Calculated properties

According to r2SCAN ΔSCF, a Ga atom (neighbours O at 1.86, 1.86 and 1.87 Å; H at 1.54 Å; nearest metal Zn at 2.85 Å; 1.54 Å from the defect) at an O vacancy holding one H (charge -1; as H on metal; the missing O was bonded to 2 Ga and 1 Zn; nearest metals Ga at 1.6 Å, Zn at 1.7 Å, Ga at 2.1 Å, Ga at 3.1 Å and Zn at 3.5 Å) in amorphous InGaZnO4 (cooled at 3 K/ps) (remark: not checked against measurements; a learned potential made the glass; it may ionize in a larger cell; metals trap two of the electrons, and in HSE06 such forms are almost never as stable as charge +1; without the cell's charged background, about 0.2 eV higher per unit of positive charge) has a Ga 2p binding energy relative to the average for gallium in the defect-free film of -0.24 eV.